[LAK + Landauer transport] S at the (11-21)[1-100] symmetric tilt grain boundary in hcp Ru, substituting for Ru, 2.39 solute atoms per nm² (remark: the same calculation in r2SCAN missed its lab check on pure metals' clean boundaries; may not be converged): segregation-induced change in GB specific resistance = 0.235 fΩ m², area-specific resistance = 0.633 fΩ m², R̄ = 49.8 %, area-normalized Landauer conductance = 0.7876 ×10¹⁵ S/m²
[PBEsol + Landauer transport] Σ3 (112)[11̄0] symmetric tilt grain boundary of CsCl-structured NiAl with substitutional Ti on Ni sites, 2.49 solutes per nm² of boundary (remark: the same calculation in r2SCAN missed its lab check on pure metals' clean boundaries; may not be converged): segregation-induced change in GB specific resistance = 0.385 fΩ m², area-specific resistance = 0.666 fΩ m², R̄ = 41.2 %, area-normalized Landauer conductance = 0.6181 ×10¹⁵ S/m²
[PBEsol + Landauer transport] L12 Al₃Sc Σ5 (210)[001] STGB containing Co substituted for Al, 0.89 solutes per nm² of boundary (remark: the same calculation in r2SCAN missed its lab check on pure metals' clean boundaries; may not be converged): segregation-induced change in GB specific resistance = 0.54 fΩ m², area-specific resistance = 2.02 fΩ m², R̄ = 53.9 %, area-normalized Landauer conductance = 0.2666 ×10¹⁵ S/m²
[PBEsol + Landauer transport] Cl segregated to the Σ11 (113)[11̄0] symmetric tilt GB in face-centred cubic Rh, occupying Rh lattice sites, 2.78 solutes per nm² (remark: the same calculation in r2SCAN missed its lab check on pure metals' clean boundaries): segregation-induced change in GB specific resistance = 0.129 fΩ m², area-specific resistance = 0.330 fΩ m², R̄ = 43.6 %, area-normalized Landauer conductance = 1.322 ×10¹⁵ S/m²